DFT results

Ti8C5 in R-3m, Rh substituting for Ti (3-fold site), 1 in 16 / GGA-PBEsol / substitution energy 0.99 eV
PdCoP in P4/nmm, substitutional Mn on the Co site (Mn_Co), 1 in every 8 substituted / HSE / substitution energy 1.60 eV
orthorhombic BeSiN2 in Pna21, substitutional In on the Si site (In_Si), 1 in every 8 substituted / optB88-vdW (remark: doubtful: it includes the strain energy of another functional's geometry) / substitution energy 6.47 eV
YScMn2CSi2 in Cm, Ni substituting for Mn (site 1 of 2), 1 in 8 / HSE (remark: doubtful: it includes the strain energy of another functional's geometry) / substitution energy -1.04 eV
BaMgLaRuO6 in I-4, Sr substituting for Ba, 1 in 4 / HSE (remark: not the ground state; doubtful: it includes the strain energy of another functional's geometry) / substitution energy -0.30 eV
GaIn5P5As in Cm, substitutional Se on the P site (Se_P) (site 5 of 5), 1 in every 15 substituted / HSE (remark: doubtful) / substitution energy 0.52 eV
In2NbHf5 in C2/m, substitutional Sn on the In site (Sn_In), 1 in every 8 substituted / HSE (remark: doubtful: it includes the strain energy of another functional's geometry) / substitution energy -0.14 eV
Nb3WV2C6 in Pm, Ta substituting for Nb (site 3 of 3), 1 in 6 / GGA-PBEsol / substitution energy -0.12 eV
Mo2Hg2O7 in P2/c, substitutional Zn on the Hg site (Zn_Hg), 1 in every 8 substituted / PET-OMAD-S (machine-learned potential) / substitution energy -0.74 eV
AlZn2Ag4 in Cmmm, substitutional Si on the Al site (Si_Al), 1 in every 4 substituted / DFT-LDA (remark: doubtful: it includes the strain energy of another functional's geometry) / substitution energy 0.74 eV
Sn2Ru in I4/mcm, substitutional Mn on the Ru site (Mn_Ru), 1 in every 8 substituted / SevenNet-l3i5 (machine-learned potential) / substitution energy 0.17 eV
ZnPtSrBa in R3m, substitutional Ca on the Sr site (Ca_Sr), 1 in every 7 substituted / GGA-PBEsol / substitution energy 0.02 eV
Al3Ba2 in P-1, substitutional Sn on the Al site (Sn_Al) (site 1 of 2), 1 in every 18 substituted / PET-OMat-S (machine-learned potential) / substitution energy -0.57 eV
Al5Ga in P-3m1, substitutional In on the Ga site (In_Ga), 1 in every 4 substituted / MS2 (remark: doubtful: it includes the strain energy of another functional's geometry) / substitution energy 0.53 eV
CoTeS, substitutional Se on the S site (Se_S) in a sheet, 1 in every 12 substituted / DFT-LDA (remark: doubtful: it includes the strain energy of another functional's geometry) / substitution energy 0.26 eV
MgZn7Se2Te6 in Cm, In substituting for Zn (site 6 of 7), 1 in 14 / GGA-PBEsol (remark: doubtful: it relaxed to a cell whose proportions differ from the given one's by over 8%) / substitution energy 1.05 eV